When the (100) surface of BaMgGa3 (space group I-4m2) (6.8 Å film) is calculated with hybrid DFT (HSE06), the density of electronic states g(E) within roughly 0.2 eV on either side of the Fermi level is 0.598 states/eV per atom.
When the (100) surface of CuGaNSr (space group P4/nmm) (11.2 Å film) is calculated with DFT (PBEsol), the density of electronic states g(E) within roughly 0.2 eV on either side of the Fermi level is 0.247 states/eV per atom.